Q: What does HSE06-D3(BJ)//r2SCAN+rVV10 give for the etch step (*O)SiF3 + CHF3(g) → *OCHF2 + SiF4(g) (CHF3 breaking the last Si-O back bond; once the site has reacted with 2 HF) on α-cristobalite SiO2(101) with 4.9 single silanols per nm² (1.63 nm² cell)?
A: The theoretical electronic band gap of the thin slab prior to the step, with surface states included is 7.73 eV, the pre-reaction highest occupied energy level of the slab with respect to vacuum is -9.20 eV, the energy of the lowest unoccupied state of the initial slab, referenced to vacuum is -1.47 eV, the theoretical band gap of the thin slab at the transition state, including surface states is 3.77 eV, the theoretical thin-slab band gap including surface states after the reaction step and removal of any gaseous product is 7.75 eV and the highest occupied orbital energy ε_HOMO of the slab relative to E_vac (post-step, any volatile product removed) is -9.10 eV.

Task: estimate the HSE06-D3(BJ)//r2SCAN+rVV10 result for the etch step HCl(g) → Cl (on 1 Al) + H (on 1 O) (HCl splitting its H-Cl bond, starting over Al and O) on amorphous Al2O3 slab carrying 7.2 F atoms per nm² of surface (1.11 nm² cell) (remark: a surface atom is also pulled from its site; one patch of a glass that a learned potential made; the product has a lower form; the surface is metastable, as it has a lower form).
Answer: theoretical bandgap of the thin slab with surface states in the adsorbed-product configuration 5.51 eV

Q: What does HSE06-D3(BJ)//r2SCAN+rVV10 give for the etch step (*Si)SiF3 + HCl(g) → *SiH + SiClF3(g) (HCl breaking the last Si-Si back bond; once the site has reacted with 2 F2) on F-terminated Si(111) (one F per surface Si atom) (1.15 nm² cell) (remark: an adsorbed atom starts beneath the surface; its k-points omit Γ, so the gap may be too wide)?
A: The theoretical electronic band gap of the thin slab prior to the step, with surface states included is 1.94 eV, the pre-reaction highest occupied energy level of the slab with respect to vacuum is -7.45 eV and the energy of the lowest unoccupied state of the initial slab, referenced to vacuum is -5.51 eV.

Q: What does HSE06-D3(BJ)//r2SCAN+rVV10 give for the etch step (*Ge)2(*SiCl)GeCl + Cl2(g) → (*Ge)2GeCl2 + *SiCl2 (Cl2 breaking the Ge-Si dimer bond) on Si0.5Ge0.5(100)(2×1) with two Cl per dimer (one on each atom) (at the Ge that starts bonded to Cl at 2.16, Ge at 2.44, Ge at 2.45 and Si at 2.47 Å, whose 2.47 Å bond breaks, 1.22 nm² cell) (remark: a state is metallic, and so sensitive to the k-mesh; its electronic state is in doubt; its k-points omit Γ, so the gap may be too wide; one random arrangement of the alloy)?
A: The theoretical band gap of the thin slab at the transition state, including surface states is 0.00 eV.

Task: estimate the HSE06-D3(BJ)//r2SCAN+rVV10 result for the etch step (*C)3SiH + F(g) → (*C)3Si• + HF(g) (F• taking H) on 4H-SiC(0001), with one H on each top Si atom (0.98 nm² cell) (remark: on the hexagonally stacked one of this polytype's two terraces).
Answer: theoretical electronic band gap of the thin slab prior to the step, with surface states included 3.44 eV, pre-reaction highest occupied energy level of the slab with respect to vacuum -6.51 eV, energy of the lowest unoccupied state of the initial slab, referenced to vacuum -3.07 eV, theoretical thin-slab band gap including surface states after the reaction step and removal of any gaseous product 2.21 eV, highest occupied orbital energy ε_HOMO of the slab relative to E_vac (post-step, any volatile product removed) -5.63 eV and E_LUMO of the reacted slab (E_vac = 0, any gas product removed) -3.43 eV

Task: estimate the HSE06-D3(BJ)//r2SCAN+rVV10 result for the etch step (*N)2(*NH)SiF + HF(g) + HF(g) → (*N)(*NH)SiF2 + *NH + HF(g) (HF breaking the Si-N back bond (to *N), with a second HF as the proton's relay) on β-Si3N4(0001) with 6.0 OH and 6.0 NH per nm² (1.50 nm² cell) (remark: one edge is a state of the slab's back; the surface is metastable, as it has a lower form).
Answer: theoretical electronic band gap of the thin slab prior to the step, with surface states included 4.99 eV, pre-reaction highest occupied energy level of the slab with respect to vacuum -7.22 eV, energy of the lowest unoccupied state of the initial slab, referenced to vacuum -2.22 eV, theoretical thin-slab band gap including surface states after the reaction step and removal of any gaseous product 5.02 eV, highest occupied orbital energy ε_HOMO of the slab relative to E_vac (post-step, any volatile product removed) -7.22 eV and E_LUMO of the reacted slab (E_vac = 0, any gas product removed) -2.20 eV

Q: What does HSE06-D3(BJ)//r2SCAN+rVV10 give for the etch step (*NH)2(*O)Si(OH) + HCl(g) → (*NH)(*O)SiCl(OH) + *NH2 (HCl breaking the Si-N back bond) on non-crystalline Si2N2O with functional groups at areal densities of 1.7 nm⁻² (NH2), 3.4 nm⁻² (OH) and 3.4 nm⁻² (NH) (at the Si that starts bonded to O at 1.62, O at 1.66, N at 1.70 and N at 1.73 Å, whose 1.73 Å bond breaks, 1.18 nm² cell) (remark: its edge-sharing tetrahedra may be unusually reactive; one patch of a glass that a learned potential made; one site of one small amorphous model; the surface is metastable, as it has a lower form)?
A: The theoretical bandgap of the thin slab with surface states in the adsorbed-product configuration is 4.97 eV.

Task: estimate the r2SCAN+rVV10 result for the etch step (*Ge)3GeH + H2(g) → (*Ge)2GeH2 + *GeH (H2 breaking the Ge-Ge back bond) on H-terminated Ge(111) (one H per surface Ge atom) (1.25 nm² cell) (remark: its k-points omit Γ, so the gap may be too wide).
Answer: theoretical electronic band gap of the thin slab prior to the step, with surface states included 1.48 eV, theoretical band gap of the thin slab at the transition state, including surface states 1.33 eV and theoretical bandgap of the thin slab with surface states in the adsorbed-product configuration 1.49 eV

Q: What does HSE06-D3(BJ)//r2SCAN+rVV10 give for the etch step *Ga + *OH + HF(g) + HF(g) → *Ga-F + HF(g) + H2O(g) (HF turning OH into H2O, with a second HF as the proton's relay) on GaN(10-10), with one OH on each top Ga and one H on each top N (0.99 nm² cell)?
A: The theoretical electronic band gap of the thin slab prior to the step, with surface states included is 3.84 eV, the pre-reaction highest occupied energy level of the slab with respect to vacuum is -7.14 eV, the energy of the lowest unoccupied state of the initial slab, referenced to vacuum is -3.30 eV, the theoretical thin-slab band gap including surface states after the reaction step and removal of any gaseous product is 3.84 eV, the highest occupied orbital energy ε_HOMO of the slab relative to E_vac (post-step, any volatile product removed) is -7.41 eV and the E_LUMO of the reacted slab (E_vac = 0, any gas product removed) is -3.57 eV.

Task: estimate the r2SCAN+rVV10 result for the reaction Al(CH3)3(g) → Al(CH3)2* + CH3* (dissociative adsorption; Al(CH3)2 goes to the P atom and CH3 to the Ga atom) at two bonded surface atoms (bare Ga and bare P) on clean (110) GaP (1.25 nm² cell) (remark: its k-points omit Γ, so the gap may be too wide).
Answer: theoretical thin-slab band gap with surface states for the starting surface 1.87 eV, theoretical thin-slab band gap including surface states at the transition state 1.90 eV and theoretical post-reaction bandgap of the thin slab with surface states included and the products still adsorbed 1.92 eV

Q: What does HSE06-D3(BJ)//r2SCAN+rVV10 give for a neutral Sn atom on Si's site in H-capped 4H-SiC(000-1) (0.98 nm² cell) (remark: its k-points omit Γ, so the gap may be too wide)?
A: The theoretical gap of the thin slab with its surface states (with Sn in the sixth atomic layer) is 3.71 eV, the highest occupied level of the slab (with Sn in the sixth atomic layer, relative to vacuum) is -4.49 eV and the lowest unoccupied level of the slab (with Sn in the sixth atomic layer, relative to vacuum) is -0.78 eV.

Task: estimate the HSE06-D3(BJ)//r2SCAN+rVV10 result for the etch step HF(g) → F (on 1 Zr) + H (on 1 O) (HF splitting its H-F bond, starting over Zr and O) on hydroxylated monoclinic ZrO2(-111), with 4.5 bridging OH per nm² (1.33 nm² cell).
Answer: theoretical electronic band gap of the thin slab prior to the step, with surface states included 5.54 eV, pre-reaction highest occupied energy level of the slab with respect to vacuum -7.23 eV, energy of the lowest unoccupied state of the initial slab, referenced to vacuum -1.69 eV and theoretical bandgap of the thin slab with surface states in the adsorbed-product configuration 5.54 eV